DFT results

Compound; Space group; System; Theory; Remark; Result
Ni4Pt4CoFe; P4mm; (110) face, film 7.5 angstroms in thickness; DFT (PBEsol); -; work function 5.24 eV
HfSc2Mg; P4/mmm; (110) face, film 11.3 angstroms in thickness; HSE06 hybrid DFT; -; theoretical E_gap 0.00 eV
CuGeNO; Pmc2_1; -; rev-vdW-DF2; -; electron effective mass 0.51 m₀
CaLaZn; I4mm; (100) surface, 5.4 Å film; r2SCAN meta-GGA; -; mean density of states in a window of roughly ±0.2 eV centred on EF 0.776 states/eV per atom
CeAu4ZnGa; I-4m2; -; DFT (PBEsol); -; ΔHf -0.47 eV atom⁻¹
perovskite NiLaO3; R-3c; substitutional Sc on the Ni site (ScNi), 25% Sc substitution; PBEsol+DMFT; -; "largest persistent d-electron local moment in the paramagnet 0.858 μB; max. d-shell μ_inst 1.464 μB"
Zn4CdS3Te2; Imm2; (100) face, film 8.1 angstroms in thickness; HSE06 hybrid DFT; -; ionization energy 5.82 eV
SnCdCu2S2Se2; Fmm2; substitutional Ga on the Sn site (GaSn), 1 out of 4; optB86b-vdW; doubtful: it includes the strain energy of another functional's geometry; ΔE_sub -0.52 eV
In4P3Sb; P1; Sn substituting for Sb, 1 in 4; r2SCAN meta-GGA; -; "unit cell dimension a 4.219 Å; lattice constant b 7.458 Å; unit-cell edge length c 7.495 Å; ⟨d⟩ from the doped site to its 4 NNs 2.758 Å; atomic volume change ΔΩ/Ω0 -0.110 %"
Ti2HfTe6; -; two-dimensional crystal; HSE06 hybrid DFT; -; theoretical highest occupied to lowest unoccupied eigenvalue gap 0.000 eV
Mn4LaSe8; R-3m; neutral vacancy on the Mn sublattice (VMn) (site 2 of 2), cell size N_atoms = 26; HSE06 hybrid DFT; -; "total spin moment per cell 23 μB; largest atomic spin magnetic moment 4.049 μB"
Ba2SH2; P-3m1; -; TPSS; doubtful: it includes the strain energy of another functional's geometry; ΔHf -1.22 eV atom⁻¹
ZnHg2Cd2Se5; I-4m2; (100) face, film 6.4 angstroms in thickness; HSE06 hybrid DFT; -; theoretical minimum vertical band gap 1.600 eV
Al5GaAs5Sb; P3m1; substitutional Se on the Sb site (SeSb), 1 out of 4; rev-vdW-DF2; -; "theoretical maximum gap around the Fermi energy 0.584 eV; theoretical highest occupied to lowest unoccupied eigenvalue gap 0.000 eV"
Sr4Pt3P; Pmm2; Hf substituting for Sr (next to 4 P and 3 Pt), 1 in 16; DFT (PBEsol); -; mean density of states in a window of roughly ±0.4 eV centred on EF 0.401 states/eV per atom
ZrHf5S3; R3; -; DFT (PBEsol); -; theoretical E_gap 0.00 eV
ZnMgSiO4; Pmc2_1; neutral Zn-on-Mg antisite (ZnMg), 28-atom host supercell, chemical potentials taken from the elemental phases; HSE06 hybrid DFT; doubtful: it includes the strain energy of another functional's geometry; energy of formation 2.84 eV
Cu4AgNi3; Pmm2; -; r²SCAN+rVV10; -; magnetic moment per atom 0.12 Bohr magnetons per atom
Cu2Ag3; P4/mmm; substitutional Pd on the Ag site (PdAg) (next to 12 Ag), 1 out of 24; r2SCAN meta-GGA; -; mean density of states in a window of roughly ±0.4 eV centred on EF 0.276 states/eV per atom
Al5NiLa3; P31m; substitutional Si on the Al site (SiAl) (9-fold site), 1 out of 15; DFT (PBEsol); -; ΔE_sub -0.82 eV
Cd3HgZnS5; P1; neutral Zn-on-Cd antisite (site 1 of 3), 30-atom cell, from the pure elements; DFT (PBEsol); -; energy of formation -0.27 eV
CuAuInAlTe4; I-4; -; DFT-LDA; doubtful: it includes the strain energy of another functional's geometry; ΔE_mix vs. I-42m Cu2InAlTe4 and I-42m Au2InAlTe4 -4.240 meV/atom
Ga2InAsSb2; Pm; neutral vacancy on the Ga sublattice (VGa) (site 1 of 4), 24-atom host supercell, chemical potentials taken from the elemental phases; r²SCAN+D3(BJ)-ATM; -; energy of formation 2.22 eV
GaAlZn8Ti10; I4/mmm; -; r2SCAN meta-GGA; -; theoretical E_gap 0.00 eV